DFT results

Crystal, Symmetry, Method, Result
Hf6NiTe2, P-62m, r2SCAN, states at the Fermi level per eV per atom of its element (Hf 5d) 0.54; states at the Fermi level per eV per atom of its element (Ni 3d) 0.35; states at the Fermi level per eV per atom of its element (Te 5s) 0.011; states at the Fermi level per eV per atom of its element (Te 5p) 0.031
rhombohedral Mg₃ZrCo₈, "R3m, #160", r2SCAN, states at the Fermi level per eV per atom of its element (Zr 4d) 0.66; states at the Fermi level per eV per atom of its element (Co 3d) 1.04
monoclinic La₆Ni₃Ag, "P2₁/m, #11", r2SCAN, states at the Fermi level per eV per atom of its element (La 5d) 1.01; states at the Fermi level per eV per atom of its element (La 4f) 0.095; states at the Fermi level per eV per atom of its element (Ni 3d) 0.29; states at the Fermi level per eV per atom of its element (Ag 4d) 0.047
Sc2MnSi, Amm2, r2SCAN, states at the Fermi level per eV per atom of its element (Sc 3d) 0.65; states at the Fermi level per eV per atom of its element (Mn 3d) 0.55; states at the Fermi level per eV per atom of its element (Si 3p) 0.26
tetragonal Cs₂RbPa₂O₇, "I4/mmm, #139", r2SCAN, states at the Fermi level per eV per atom of its element (Pa 6d) 0.028; states at the Fermi level per eV per atom of its element (Pa 5f) 0.32; states at the Fermi level per eV per atom of its element (O 2p) 0.62
tetragonal Hf₅MnFe₄, "P4/mmm, #123", r2SCAN, states at the Fermi level per eV per atom of its element (Hf 5d) 0.43; states at the Fermi level per eV per atom of its element (Mn 3d) 1.04; states at the Fermi level per eV per atom of its element (Fe 3d) 0.35
trigonal Nb₃V₈Sn, "P3m1, #156", r2SCAN, states at the Fermi level per eV per atom of its element (Nb 4d) 0.56; states at the Fermi level per eV per atom of its element (V 3d) 0.88; states at the Fermi level per eV per atom of its element (Sn 5s) 0.013; states at the Fermi level per eV per atom of its element (Sn 5p) 0.14
hexagonal Ca₃AuGa₃Ge₂, "P6̄2m, #189", r2SCAN, states at the Fermi level per eV per atom of its element (Ca 3d) 0.11; states at the Fermi level per eV per atom of its element (Au 5d) 0.074; states at the Fermi level per eV per atom of its element (Ga 4s) 0.078; states at the Fermi level per eV per atom of its element (Ga 4p) 0.14; states at the Fermi level per eV per atom of its element (Ge 4s) 0.033; states at the Fermi level per eV per atom of its element (Ge 4p) 0.16
monoclinic La₄GeAsI₂, "P2/m, #10", r²SCAN+rVV10, states at the Fermi level per eV per atom of its element (La 5d) 0.78; states at the Fermi level per eV per atom of its element (La 4f) 0.099; states at the Fermi level per eV per atom of its element (Ge 4s) 0.002; states at the Fermi level per eV per atom of its element (Ge 4p) 0.078; states at the Fermi level per eV per atom of its element (As 4s) 0.001; states at the Fermi level per eV per atom of its element (As 4p) 0.040
hexagonal PtCd₂Ga, "P6₃/mmc, #194", r2SCAN, states at the Fermi level per eV per atom of its element (Pt 5d) 0.12; states at the Fermi level per eV per atom of its element (Cd 4d) 0.006; states at the Fermi level per eV per atom of its element (Ga 4s) 0.059; states at the Fermi level per eV per atom of its element (Ga 4p) 0.35
hunchunite (Au₂Pb), -, r2SCAN, states at the Fermi level per eV per atom of its element (Au 5d) 0.039; states at the Fermi level per eV per atom of its element (Pb 6s) 0.043; states at the Fermi level per eV per atom of its element (Pb 6p) 0.22
monoclinic Ca₂AuAl, "P2₁/m, #11", r2SCAN, states at the Fermi level per eV per atom of its element (Ca 3d) 0.47; states at the Fermi level per eV per atom of its element (Au 5d) 0.084; states at the Fermi level per eV per atom of its element (Al 3p) 1.09
Ta5Pt3, Cmmm, r2SCAN, states at the Fermi level per eV per atom of its element (Ta 5d) 0.87; states at the Fermi level per eV per atom of its element (Pt 5d) 0.29
orthorhombic La₂Mg₄IrAg, "Amm2, #38", r2SCAN, states at the Fermi level per eV per atom of its element (La 5d) 0.95; states at the Fermi level per eV per atom of its element (La 4f) 0.10; states at the Fermi level per eV per atom of its element (Ir 5d) 0.32; states at the Fermi level per eV per atom of its element (Ag 4d) 0.028
orthorhombic LaCeGeSi, "Amm2, #38", r2SCAN, states at the Fermi level per eV per atom of its element (La 5d) 0.68; states at the Fermi level per eV per atom of its element (La 4f) 0.066; states at the Fermi level per eV per atom of its element (Ce 5d) 0.71; states at the Fermi level per eV per atom of its element (Ce 4f) 0.54; states at the Fermi level per eV per atom of its element (Ge 4s) 0.011; states at the Fermi level per eV per atom of its element (Ge 4p) 0.18
tetragonal Sc₂ZrSnN, "P4/mmm, #123", r2SCAN, states at the Fermi level per eV per atom of its element (Sc 3d) 0.92; states at the Fermi level per eV per atom of its element (Zr 4d) 1.60; states at the Fermi level per eV per atom of its element (Sn 5s) 0.026; states at the Fermi level per eV per atom of its element (Sn 5p) 0.24; states at the Fermi level per eV per atom of its element (N 2p) 0.15
tetragonal VCrMn, "P4mm, #99", r2SCAN, states at the Fermi level per eV per atom of its element (V 3d) 0.67; states at the Fermi level per eV per atom of its element (Cr 3d) 0.20; states at the Fermi level per eV per atom of its element (Mn 3d) 0.25
MoCrC, P21/c, r2SCAN, states at the Fermi level per eV per atom of its element (Mo 4d) 0.64; states at the Fermi level per eV per atom of its element (Cr 3d) 1.07; states at the Fermi level per eV per atom of its element (C 2p) 0.14
TiPd5In4, P4/mmm, r2SCAN, states at the Fermi level per eV per atom of its element (Ti 3d) 1.13; states at the Fermi level per eV per atom of its element (Pd 4d) 0.20; states at the Fermi level per eV per atom of its element (In 5s) 0.072; states at the Fermi level per eV per atom of its element (In 5p) 0.32
tetragonal Mn₃Pt₁₂Sb, "P4/mmm, #123", r2SCAN, states at the Fermi level per eV per atom of its element (Mn 3d) 0.20; states at the Fermi level per eV per atom of its element (Pt 5d) 0.75; states at the Fermi level per eV per atom of its element (Sb 5s) 0.038; states at the Fermi level per eV per atom of its element (Sb 5p) 0.19
tetragonal ordered Ta₀.₅Nb₀.₅Mn, "P4/mmm, #123", r2SCAN, states at the Fermi level per eV per atom of its element (Ta 5d) 0.14; states at the Fermi level per eV per atom of its element (Nb 4d) 0.18; states at the Fermi level per eV per atom of its element (Mn 3d) 0.25
tetragonal HfRhAu, "P4/nmm, #129", r2SCAN, states at the Fermi level per eV per atom of its element (Hf 5d) 0.63; states at the Fermi level per eV per atom of its element (Rh 4d) 0.46; states at the Fermi level per eV per atom of its element (Au 5d) 0.036
La2RuB10, Pbam, r2SCAN, states at the Fermi level per eV per atom of its element (La 5d) 0.16; states at the Fermi level per eV per atom of its element (La 4f) 0.032; states at the Fermi level per eV per atom of its element (Ru 4d) 0.26; states at the Fermi level per eV per atom of its element (B 2p) 0.051
Sc6AgZn3, P21/m, r2SCAN, states at the Fermi level per eV per atom of its element (Sc 3d) 1.05; states at the Fermi level per eV per atom of its element (Ag 4d) 0.071; states at the Fermi level per eV per atom of its element (Zn 3d) 0.020